Task: estimate the PBEsol on HSE06 geometries result for Sb on Ge's site next to a vacancy of Ge in rutile GeO2 (P42/mnm) (charge -2, spin 1/2, about C1 symmetry).
Answer: summed spin population Σρ(Ge) -0.02 electrons, summed spin population Σρ(O) 1.02 electrons and summed spin population Σρ(Sb) 0.00 electrons